Calculated properties

At the r2SCAN+U level, CaMn4O8 [R-3m] shows a magnetization of 0.28 T and a P(EF) of 15 %.
According to r2SCAN, In2Nb2Ti4C [I4/mmm] has a reflectance at a wavelength of 450 nm of 52 %, a reflectance at a wavelength of 550 nm of 52 %, a reflectance at a wavelength of 633 nm of 53 % and a reflectance at a wavelength of 650 nm of 54 %.
At the r2SCAN level, ScLa3Ge2 [Immm] shows an ωp of 2.23 eV, a root mean square (RMS) electron velocity on the Fermi surface of 2.67 ×10⁵ m/s, a ρλ of 29.2 ×10⁻¹⁶ Ω m², a plasma frequency along the direction where it is lowest of 1.71 eV, a Drude plasma energy (maximum over directions) of 2.76 eV and a ρλ along the most favorable axis of 21.0 ×10⁻¹⁶ Ω m².
At the r2SCAN level, Ge64O [P-43m] shows a Ge 4s partial density of states at the Fermi level per eV per Ge atom of 0.012, a Ge 4p partial density of states at the Fermi level per eV per Ge atom of 0.17 and an O 2p partial density of states at the Fermi level per eV per O atom of 0.76.